Relaxed structures from a DFT study of randomly placed interstitial B atoms in CuAl2 (I4/mcm); 6.2 per 100 lattice sites

They can include metastable forms, forms that only their symmetry keeps from distorting, and reference structures, such as a clean host or a free molecule. Many lattices were held, and may come from another functional. Learned potentials proposed many of the starting structures, and made any amorphous part.

A periodic cell (140 Al, 13 B and 70 Cu atoms), relaxed in PBEsol with the lattice free:
223
Lattice="-12.0112 -5.9443 4.8946 -6.1449 12.1233 -4.9502 -2.9758 -9.007 -12.2859" pbc="T T T"
Cu -9.177 3.005 -16.002
Al -7.879 -1.16 -14.825
B -11.115 2.095 -14.814
Al -9.569 0.703 -14.748
Cu -8.899 -3.014 -13.582
Cu -11.892 0.174 -13.568
Cu -9.065 3.034 -13.598
B -6.624 -3.561 -13.341
Al -16.125 -0.979 -12.539
Al -8.12 -5.035 -12.362
Al -14.071 -4.909 -12.376
Al -11.056 -3.836 -12.404
Al -19.148 -1.927 -12.377
Al -11.129 2.252 -12.365
Al -4.031 -6.993 -12.293
Al -12.936 -1.927 -12.334
Al -9.908 -0.868 -12.3
Al -7.957 1.07 -12.336
Al -7.078 -1.792 -12.225
Al -13.851 1.088 -12.247
Al -4.973 -4.02 -12.05
Cu -15.045 -2.801 -11.213
Cu -9.013 -9.116 -11.051
Cu -18.089 -6.009 -11.147
Cu -9.061 -2.863 -11.073
Cu -11.933 0.162 -11.072
Cu -9.036 3.059 -11.149
Cu -6.116 -6.056 -11.004
Cu -12.068 -5.94 -11.045
Cu -6 0.016 -10.98
Al -16.089 -4.846 -10.434
Al -8.182 5.226 -10.253
Al -11.265 -8.368 -9.969
Al -15.791 0.738 -9.99
Al -13.229 -10.077 -9.85
Al -18.984 -3.86 -9.94
Al -13.024 -3.787 -9.933
Al -17.084 -1.906 -9.931
Al -19.969 -0.975 -9.925
Al -10.813 4.195 -9.865
Al -9.958 -11.085 -9.784
Al -7.09 -9.976 -9.84
Al -4.968 -7.897 -9.817
Al -8.167 -7.076 -9.77
B -10.29 -6.543 -9.776
Al -3.517 -5.192 -9.775
Al -10.334 -4.458 -9.813
B -5.432 -4.359 -9.826
Al -7.544 -4.297 -9.779
Al -11.059 -1.825 -9.802
Al -13.907 -1.016 -9.822
Al -8.15 -0.839 -9.756
Al -9.956 1.137 -9.789
Al -13.064 2.116 -9.785
Al -7.002 2.089 -9.838
B -12.899 4.3 -9.815
Al -17.194 -8.099 -9.713
Al -14.225 -6.754 -9.742
Al -5.656 -2.256 -9.661
Cu -17.999 0.32 -8.762
Cu -12.137 -12.024 -8.664
Cu -15.099 -3.045 -8.689
Cu -15.092 -8.916 -8.552
Cu -6.15 -6.086 -8.555
Cu -12.024 -5.867 -8.627
Cu -17.835 -5.844 -8.641
Cu -6.05 -0.005 -8.558
Cu -12.01 0.171 -8.573
Cu -15.235 3.071 -8.646
Cu -8.982 3.232 -8.566
Cu -6.277 6.01 -8.645
Cu -9.002 -9.177 -8.494
B -15.606 -5.261 -8.491
Cu -9.054 -2.853 -8.475
B -8.252 5.249 -8.1
Al -11.534 -9.742 -7.589
Al -10.051 -6.957 -7.469
Al -5.083 -4.022 -7.503
Al -18.981 -1.892 -7.517
Al -16.053 -0.892 -7.454
Al -13.102 4.056 -7.458
Al -14.122 -11.014 -7.366
B -9.837 -10.984 -7.366
Al -13.107 -7.743 -7.386
Al -3.938 -6.967 -7.417
Al -1.995 -5.015 -7.418
Al -17.104 -3.801 -7.357
Al -13.048 -1.876 -7.35
Al -3.965 -0.91 -7.404
Al -14.133 1.067 -7.385
Al -8.087 1.11 -7.378
Al -4.97 1.944 -7.365
Al -16.026 -6.934 -7.258
Al -13.895 -4.765 -7.317
Al -11.108 -3.736 -7.271
Al -6.972 -2.062 -7.258
Al -10.041 -0.771 -7.322
Al -11.09 2.238 -7.345
Al -6.818 3.781 -7.326
Al -10.227 5.208 -7.265
Al -8.192 7.246 -7.349
Al -7.068 -8.099 -7.171
Al -8.193 -4.961 -7.206
Al -17.224 2.268 -7.168
Cu -11.902 -11.981 -6.274
Cu -18.089 0.142 -6.26
Cu -3.081 -2.998 -6.216
Cu -15.105 3.142 -6.19
Cu -6.193 5.991 -6.201
Cu -12.234 6.149 -6.187
Cu -9.11 9.231 -6.183
Cu -9.416 -9.16 -6.132
Cu -15.002 -8.799 -6.119
Cu -6.073 -6 -6.13
Cu -12.033 -5.81 -6.141
Cu -15.049 -2.832 -6.139
Cu -6.095 -0.03 -6.118
Cu -12.12 0.166 -6.111
Cu -8.985 3.259 -6.07
Cu -9.024 -2.741 -6.023
Al -5.027 3.829 -5.142
Al -13.02 -9.849 -5.047
B -16.009 -6.921 -4.957
Al -4.008 -5.002 -4.978
Al -17.118 -1.892 -4.985
Al -19.143 2.204 -5.01
Al -17.2 4.108 -4.984
Al -14.218 5.142 -4.958
Al -10.305 7.365 -5.03
Al -7.078 8.099 -4.963
Al -11.109 -7.732 -4.915
Al -8.506 -6.711 -4.929
Al -16.049 -4.754 -4.909
Al -7.021 -4.04 -4.871
Al -4.88 -1.952 -4.914
Al -11.164 -1.872 -4.868
B -7.024 -1.887 -4.932
Al -2.076 -0.951 -4.89
Al -14.144 -0.804 -4.897
Al -4.012 0.909 -4.891
Al -16.113 1.032 -4.94
Al -10.3 1.416 -4.886
Al -7.11 1.891 -4.882
Al -13.092 2.191 -4.92
Al -11.192 4.154 -4.884
Al -13.892 -6.795 -4.84
Al -10.148 -4.694 -4.847
Al -13.027 -3.818 -4.841
Al -8.585 -0.483 -4.773
B -7.133 4.003 -4.822
Al -8.544 5.547 -4.819
B -10.984 -9.789 -4.386
Cu -6.217 5.894 -3.81
Cu -14.944 -8.839 -3.725
Cu -6.025 -6.028 -3.702
Cu -3.025 -3.02 -3.722
Cu -15.033 -2.875 -3.683
Cu -6.144 -0.051 -3.69
Cu -3.061 2.924 -3.727
Cu -15.173 3.057 -3.748
Cu -12.21 6.191 -3.741
Cu -8.984 9.256 -3.717
Cu -12.015 -5.844 -3.601
Cu -9.014 -2.806 -3.624
Cu -12.105 0.155 -3.642
Cu -9.043 3.212 -3.645
Al -4.121 4.952 -2.976
Al -17.252 2.114 -2.554
Al -14.665 6.857 -2.594
B -12.873 7.916 -2.595
Al -5.053 -3.945 -2.486
Al -0.982 -2.065 -2.473
Al -12.995 -1.926 -2.458
Al -16.084 -0.871 -2.527
Al -4.012 -0.926 -2.457
Al -14.172 1.038 -2.489
Al -13.116 4.044 -2.526
Al -16.345 4.917 -2.492
Al -10.068 5.185 -2.455
Al -10.792 8.12 -2.493
Al -13.024 -7.893 -2.372
Al -9.963 -6.883 -2.394
Al -14.072 -4.954 -2.391
Al -8.073 -4.955 -2.438
Al -11.08 -3.832 -2.358
Al -6.93 -2.061 -2.424
Al -10.055 -0.825 -2.363
Al -2.105 0.992 -2.432
Al -8.102 1.072 -2.357
Al -5.05 1.991 -2.429
Al -11.137 2.195 -2.378
Al -6.96 3.905 -2.416
Al -8.007 7.075 -2.436
Cu -12.096 6.136 -1.361
Cu -14.998 -2.942 -1.266
Cu -15.172 3.022 -1.298
Cu -12.026 -5.924 -1.175
Cu -9.011 -2.933 -1.206
Cu -6.081 0.026 -1.225
Cu -12.085 0.115 -1.189
Cu -9.057 3.102 -1.198
Cu -3.047 3.198 -1.226
Al -14.301 5.177 -0.257
Al -16.106 0.974 -0.161
Al -5.016 -1.998 -0.077
Al -13.057 2.141 -0.078
Al -9.996 -5.017 -0.031
Al -12.992 -3.897 0.012
Al -6.973 -3.899 0.013
Al -11.127 -1.954 -0.031
Al -14.099 -0.901 -0.049
Al -8.087 -0.94 -0.013
Al -2.14 -0.826 -0.041
Al -10.064 1.034 0.038
Al -4.073 1.047 -0.049
Al -17.161 4.043 -0.033
Al -7.015 2.073 0.111
Cu -12.072 -5.973 1.238
Cu -9.095 -2.976 1.207
Cu -12.157 0.142 1.276
Al -11.174 -3.947 2.433
Al -13.026 -1.989 2.413
Cu -12.081 -5.977 3.691

A periodic cell (140 Al, 13 B and 70 Cu atoms), relaxed in PBEsol with the lattice free:
223
Lattice="-3.1079 -3.1415 -12.2736 -3.3111 -15.2258 2.3845 -14.9826 2.7363 2.4176" pbc="T T T"
Cu -3.054 -3.153 -11.08
Cu -6.166 -6.332 -10.985
Cu -9.073 -3.246 -10.993
Al -11.35 -8.377 -9.991
Al -7.373 -16.371 -9.891
Al -5.484 -14.406 -9.91
Al -8.447 -13.363 -9.865
Al -10.325 -11.415 -9.91
Al -7.513 -10.545 -9.906
Al -5.735 -8.646 -9.879
Al -10.136 -5.32 -9.868
Al -13.084 -4.222 -9.896
Al -5.114 -2.194 -9.88
Al -8.322 -7.318 -9.847
Al -4.167 -5.005 -9.804
Al -6.993 -4.16 -9.819
Al -11.124 -2.328 -9.821
Al -14.126 -1.223 -9.766
B -4.234 -7.157 -9.682
Cu -9.402 -15.383 -8.682
Cu -6.377 -12.411 -8.657
Cu -9.334 -9.391 -8.685
Cu -12.186 -6.327 -8.715
Cu -15.126 -3.295 -8.681
Cu -12.403 -12.322 -8.592
Cu -15.523 -9.185 -8.632
Cu -18.172 -6.571 -8.647
Cu -6.169 -6.259 -8.583
Cu -9.032 -3.335 -8.57
Cu -3.106 -3.164 -8.559
B -17.423 -8.459 -7.821
Al -19.404 -14.515 -7.621
Al -11.425 -16.373 -7.453
Al -14.725 -11.889 -7.459
Al -19.538 -8.556 -7.486
Al -13.246 -8.258 -7.486
Al -10.365 -7.509 -7.453
Al -14.128 -5.288 -7.495
Al -13.345 -14.478 -7.388
Al -7.316 -14.444 -7.45
Al -10.328 -13.34 -7.42
Al -8.365 -11.452 -7.392
Al -17.367 -10.611 -7.447
Al -11.108 -10.449 -7.383
Al -5.339 -10.336 -7.417
Al -7.276 -8.421 -7.425
Al -8.54 -5.722 -7.405
Al -17.033 -4.395 -7.413
Al -11.162 -4.304 -7.43
B -7.083 -4.21 -7.36
Al -13.068 -2.391 -7.424
Al -7.015 -2.06 -7.434
Al -16.038 -1.309 -7.372
Al -9.95 -1.234 -7.415
Al -16.526 -13.688 -7.303
B -13.23 -10.429 -7.345
Al -4.043 -7.079 -7.331
Al -4.932 -4.261 -7.144
Al -15.951 -7.133 -7.018
Cu -15.084 -9.653 -6.304
Cu -18.484 -6.312 -6.289
Cu -15.347 -15.573 -6.174
Cu -9.35 -15.377 -6.249
Cu -18.438 -12.585 -6.228
Cu -12.408 -12.367 -6.177
Cu -6.33 -12.378 -6.195
Cu -9.258 -9.398 -6.179
Cu -6.281 -6.401 -6.211
Cu -12.192 -6.339 -6.222
Cu -15.111 -3.342 -6.181
Cu -8.951 -3.349 -6.182
Cu -3.022 -3.108 -6.072
Cu -12.041 -0.437 -6.134
Al -17.58 -8.72 -5.399
Al -7.265 -16.287 -5.057
Al -4.283 -11.377 -5.075
Al -5.272 -8.461 -5.085
Al -11.386 -14.426 -5.009
Al -5.344 -14.428 -4.989
Al -20.382 -13.625 -4.993
Al -8.363 -13.347 -4.992
Al -16.351 -11.504 -5.041
Al -19.342 -10.621 -4.981
Al -7.224 -10.322 -4.984
Al -13.065 -10.21 -4.987
Al -8.303 -7.357 -4.975
Al -10.123 -5.369 -4.99
Al -16.135 -5.237 -4.952
Al -13.044 -4.284 -5.021
Al -6.906 -4.202 -4.951
Al -11.054 -2.447 -5.009
Al -17.404 -14.655 -4.91
Al -14.437 -13.444 -4.886
Al -10.262 -11.429 -4.91
Al -11.195 -8.316 -4.887
Al -13.999 -7.404 -4.944
B -4.717 -3.863 -4.858
Al -17.063 -2.42 -4.854
Al -4.855 -1.812 -4.869
Al -14.065 -1.344 -4.928
Al -7.853 -1.275 -4.89
Al -2.034 -1.153 -4.893
Al -15.997 0.567 -4.934
Al -4.114 -5.842 -4.835
B -16.132 -7.367 -4.674
Cu -15.387 -9.264 -3.888
Cu -18.088 -6.574 -3.872
Cu -9.323 -15.361 -3.786
Cu -18.275 -12.595 -3.763
Cu -12.368 -12.376 -3.75
Cu -6.316 -12.377 -3.755
Cu -3.237 -9.403 -3.804
Cu -6.349 -6.385 -3.756
Cu -9.227 -9.364 -3.72
Cu -12.161 -6.275 -3.703
Cu -15.001 -3.391 -3.674
Cu -9.009 -3.228 -3.748
Cu -3.016 -3.387 -3.609
Cu -11.893 -0.481 -3.634
Al -13.142 -14.854 -2.697
B -10.901 -2.344 -2.7
Al -16.193 -13.521 -2.552
Al -10.251 -13.314 -2.592
Al -14.207 -10.934 -2.605
Al -17.315 -10.539 -2.575
Al -5.426 -10.303 -2.585
Al -4.482 -7.553 -2.583
Al -5.195 -4.206 -2.551
Al -14.023 0.537 -2.572
Al -7.302 -14.367 -2.521
Al -4.55 -13.684 -2.471
B -14.071 -12.993 -2.504
Al -8.353 -11.382 -2.492
Al -11.273 -10.26 -2.508
Al -13.131 -8.288 -2.458
Al -7.262 -8.345 -2.468
Al -10.145 -7.251 -2.483
Al -8.202 -5.273 -2.496
Al -16.984 -4.549 -2.478
Al -10.985 -4.452 -2.51
Al -15.933 -1.355 -2.509
Al -9.537 -0.756 -2.512
Al -16.046 -7.248 -2.447
Al -14.158 -5.376 -2.44
Al -13.066 -2.333 -2.437
Al -6.912 -2.157 -2.394
Al -1.11 -2.166 -2.409
Al -2.652 -5.729 -2.325
Al -3.956 -1.151 -2.321
Cu -3.287 -9.38 -1.387
Cu -18.204 -12.643 -1.325
Cu -12.292 -12.275 -1.336
Cu -6.356 -12.348 -1.286
Cu -15.409 -9.326 -1.294
Cu -9.263 -9.267 -1.259
Cu -6.219 -6.226 -1.309
Cu -9.044 -3.104 -1.344
Cu -11.966 0.075 -1.278
Cu -9.256 -15.318 -1.232
Cu -12.168 -6.145 -1.188
Cu -14.993 -3.38 -1.157
Cu -3.053 -3.255 -1.171
Cu -5.958 -0.081 -1.156
Al -14.297 -13.313 -0.275
Al -13.137 -10.143 -0.154
Al -17.903 -8.97 -0.228
Al -10.865 -1.89 -0.221
B -16.135 -1.598 -0.223
Al -11.078 -14.095 -0.058
Al -10.204 -11.279 -0.071
Al -4.467 -11.139 -0.07
Al -7.259 -10.238 -0.053
Al -5.339 -8.298 -0.082
B -16.346 -7.613 -0.063
Al -14.163 -7.343 -0.074
Al -8.27 -7.198 -0.063
B -14.007 -5.182 -0.104
Al -7.05 -4.118 -0.085
Al -13.994 -1.19 -0.066
Al -5.458 -14.427 0.025
Al -8.334 -13.262 -0.036
Al -16.292 -11.439 0.009
Al -11.243 -8.212 -0.024
Al -2.293 -7.198 -0.05
Al -16.171 -5.461 -0.031
Al -10.056 -5.202 -0.005
Al -4.199 -5.217 -0.009
Al -7.981 -1.088 -0.012
Al -2.069 -1.102 0.011
Al -9.821 0.889 -0.041
B -13.941 0.963 0.037
Al -5.081 -2.192 0.062
Al -0.95 -3.93 0.199
Al -12.635 -3.686 0.222
Cu -18.3 -12.805 1.142
Cu -12.233 -12.251 1.119
Cu -3.291 -9.254 1.1
Cu -15.319 -9.249 1.094
Cu -6.228 -6.205 1.131
Cu -9.076 -3.11 1.118
Cu -11.999 -0.025 1.126
Cu -6.325 -12.291 1.166
Cu -9.255 -9.196 1.209
Cu -12.193 -6.133 1.216
Cu -15.26 -3.096 1.213
Al -14.388 -5.344 2.183
Al -15.635 -12.953 2.316
B -15.896 -10.874 2.292
Al -17.924 -10.473 2.265
Al -16.227 -7.296 2.314
Al -7.234 -14.344 2.422
Al -10.196 -13.243 2.449
Al -8.328 -11.264 2.421
Al -13.801 -10.922 2.355
Al -11.19 -10.252 2.377
Al -13.146 -8.219 2.373
Al -11.115 -4.115 2.437
Al -13.084 -2.137 2.429
Al -14.053 0.696 2.385
Al -10.219 -7.106 2.52
Cu -18.331 -12.609 3.562
Cu -12.239 -12.343 3.621
Cu -15.272 -9.28 3.56

A periodic cell (140 Al, 13 B and 70 Cu atoms), relaxed in PBEsol with the lattice free:
223
Lattice="12.129 -6.0213 -0.0043 -3.0553 -9.0694 12.2353 -3.0441 -9.0645 -12.2288" pbc="T T T"
Cu -3.016 -8.992 -11.066
Al 7.012 -14.137 -9.99
Al -0.923 -9.865 -9.857
Al 2.112 -10.987 -9.707
Al 4.039 -13.038 -9.635
Cu -2.999 -8.976 -8.65
Cu 6.271 -12.103 -8.608
Cu 0.04 -11.881 -8.579
Cu 3.158 -9.067 -8.441
Al 5.619 -14.351 -7.643
B 5.447 -16.518 -7.451
Al 8.377 -12.964 -7.502
B 3.65 -13.525 -7.434
Al 1.572 -13.273 -7.396
Al -1.859 -10.837 -7.412
Al 7.373 -10.246 -7.356
Al -0.887 -8.017 -7.443
Al 7.542 -16.323 -7.319
Al 4.178 -11.324 -7.339
Al 0.98 -9.926 -7.263
Al -3.552 -12.826 -7.056
Cu 6.214 -18.334 -6.238
Cu 2.769 -15.173 -6.169
Cu 6.485 -12.258 -6.084
Cu -0.046 -12.046 -6.116
Cu -2.959 -8.896 -6.117
Cu 0.122 -6 -6.123
Cu 3.046 -9.474 -6.02
Al 4.434 -13.498 -5.402
Al 4.91 -16.348 -5.268
B 8.326 -13.112 -5.124
Al 2.37 -11.721 -4.972
Al 3.95 -7.055 -5.004
Al 5.233 -10.073 -4.905
Al -1.016 -9.931 -4.91
Al -1.734 -6.962 -4.904
Al 6.98 -20.271 -4.833
Al 2.033 -17.153 -4.821
Al 8.196 -17.171 -4.793
Al -1.053 -16.163 -4.785
Al 6.829 -14.56 -4.768
Al 0.762 -14.182 -4.824
Al -2.008 -13.078 -4.839
Al 8.225 -10.984 -4.795
B 1.161 -10.002 -4.75
Al 7.08 -8.043 -4.844
Al 1.135 -7.846 -4.834
Al -0.924 -3.973 -4.837
Cu 6.1 -18.13 -3.767
Cu 3.041 -14.97 -3.715
Cu 9.111 -14.978 -3.694
Cu 5.917 -12.115 -3.699
Cu 0.023 -11.932 -3.716
Cu 3.015 -9.08 -3.69
Cu 9.108 -8.992 -3.653
Cu -3.081 -15.102 -3.633
B 3.619 -12.812 -3.618
Cu 0.016 -5.975 -3.56
B 2.426 -16.721 -2.567
Al 5.164 -20.151 -2.462
Al 2.659 -18.825 -2.462
Al 4.524 -16.747 -2.539
Al 8.099 -12.955 -2.54
Al -2.101 -11.057 -2.493
Al 6.997 -9.981 -2.477
Al 0.872 -9.898 -2.45
Al 5.094 -8.065 -2.539
Al 8.064 -6.92 -2.451
Al -2.153 -17.167 -2.37
Al -5.125 -16.086 -2.426
Al 7.114 -16.061 -2.415
Al 5.119 -14.076 -2.37
Al -1.159 -13.921 -2.414
Al 1.89 -13.102 -2.35
Al -4.013 -13.022 -2.444
Al 4.047 -11.089 -2.365
Al 10.004 -11.016 -2.389
Al 11.157 -8.065 -2.441
Al -1.059 -7.985 -2.39
Al 3.873 -5.167 -2.372
Al 0.53 -15.883 -2.333
Al 0.97 -3.98 -2.303
Al 1.961 -7.076 -2.244
Cu -0.055 -12.013 -1.253
Cu 3.095 -9.128 -1.285
Cu 3.125 -21.089 -1.231
Cu -0.082 -18.101 -1.162
Cu 6.094 -18.085 -1.235
Cu -3.076 -15.085 -1.204
Cu 2.983 -15.133 -1.222
Cu 9.017 -15.021 -1.242
Cu 6.112 -12.058 -1.241
Cu 9.022 -8.938 -1.238
Cu 5.991 -5.853 -1.169
Cu -0.162 -5.91 -1.136
Cu 3.074 -3.156 -1.073
Al 2.09 -11.205 -0.307
Al 1.226 -19.911 -0.097
Al 9.996 -6.878 -0.082
Al 5.13 -22.04 -0.035
Al 7.058 -20.111 0.002
Al 4.059 -19.034 0.045
Al -4.022 -17.123 -0.017
Al 2.089 -17.13 -0.033
Al 8.117 -17.128 0.012
Al 0.92 -14.121 0.04
Al 7 -14.111 -0.007
Al 4.04 -13.125 -0.015
Al -2.051 -13.011 0.039
Al 8.032 -10.982 -0.019
Al -1.273 -10.243 0.01
Al 5.197 -10.025 -0.004
Al 0.182 -8.154 0.009
Al 6.979 -7.96 -0.018
B 2.196 -7.753 -0.006
Al 4.201 -7.167 -0.022
Al -2.258 -6.9 0.018
Al 8.09 -4.953 0.005
B 4.02 -4.923 0.027
Al -1.074 -3.843 0.015
Al 0.978 -2.011 0.001
Al -2.066 -18.992 0.119
Al -0.999 -16.047 0.05
Al 5.093 -16.028 0.085
Al 1.964 -5.491 0.163
Al 5.49 -3.499 0.322
Cu 3.052 -21.093 1.209
Cu 6.09 -18.078 1.223
Cu -3.009 -15.055 1.206
Cu 2.993 -15.119 1.241
Cu 8.996 -15.08 1.226
Cu 6.017 -12.102 1.21
Cu 3.048 -9.354 1.193
Cu 8.971 -8.917 1.184
Cu 3.102 -2.864 1.25
Cu 0.08 -18.057 1.281
Cu 0.119 -11.969 1.251
Cu -0.218 -5.862 1.323
Cu 5.967 -5.931 1.254
B 2.074 -11.153 1.848
Al 1.776 -7.522 2.199
Al 9.807 -11.069 2.291
Al 11.028 -7.92 2.283
Al 3.712 -5.092 2.341
Al 5.169 -20.146 2.354
Al -5.04 -16.017 2.386
Al -0.947 -14.076 2.389
Al 7.977 -13.102 2.425
Al -3.959 -13.02 2.424
Al 6.925 -10.037 2.409
Al 0.908 -3.521 2.427
Al 2.082 -19.15 2.504
Al 4.016 -17.193 2.458
Al -1.982 -17.114 2.456
Al 0.938 -16.043 2.478
Al 7.004 -16.038 2.466
Al 5.025 -14.182 2.459
Al 2.038 -13.182 2.509
Al 4.1 -11.19 2.493
Al -2.103 -11.093 2.51
Al 4.966 -8.143 2.467
Al -1.218 -7.928 2.461
Al 8.009 -7.005 2.494
B 1.537 -5.506 2.516
Al 0.562 -9.877 2.768
Cu -2.932 -15.056 3.629
Cu 9.031 -9.119 3.613
Cu 5.75 -6.044 3.618
Cu 6.133 -18.088 3.654
Cu 2.97 -15.205 3.713
Cu 9.038 -15.053 3.702
Cu 5.968 -12.183 3.688
Cu -0.073 -12.102 3.724
Cu 2.897 -9.15 3.71
Cu -0.273 -5.879 3.754
B 9.929 -10.945 4.561
Al 1.964 -5.087 4.736
Al 7.216 -20.067 4.848
B 1.135 -15.971 4.82
Al 6.539 -8.261 4.75
Al 8.131 -17.125 4.905
Al -1.027 -16.135 4.898
Al 5.095 -16.102 4.922
Al 6.973 -14.177 4.932
Al 7.832 -11.153 4.869
Al 2.407 -17.607 4.991
Al 1.027 -13.871 4.971
Al 3.939 -13.124 4.953
Al -2.065 -13.023 4.953
Al 4.857 -10.243 4.966
Al -1.044 -10.073 5.025
Al 0.895 -8.12 5.003
Al -2.134 -7.078 4.999
Al 3.796 -7.104 4.951
Al 2.007 -11.164 5.054
Cu 6.138 -18.122 6.135
Cu 2.951 -15.187 6.123
Cu 9.06 -15.103 6.154
Cu 5.973 -12.167 6.174
Cu -0.071 -12.085 6.235
Cu 2.982 -9.113 6.234
Cu 0.042 -6.075 6.174
Al 6.998 -16.031 7.345
Al 7.056 -10.065 7.252
Al 5.009 -14.162 7.385
Al 1.989 -13.064 7.421
Al 8.065 -13.07 7.385
Al 3.927 -11.173 7.45
Al -2.099 -11.137 7.445
Al 0.897 -10.048 7.413
Al -1.016 -8.099 7.394
Al -0.979 -14.119 7.48
Cu 2.925 -15.065 8.596
Cu 9.051 -15.083 8.581
Cu 6.05 -12.025 8.587
Cu -0.058 -12.107 8.705
Cu 3.024 -9.133 8.671
Al 6.981 -14.116 9.793
Al 3.99 -13.057 9.791
B 3.902 -10.861 9.778
Al -1.026 -10.044 9.836
Al 1.782 -11.034 9.903
Cu 9.062 -15.073 10.995
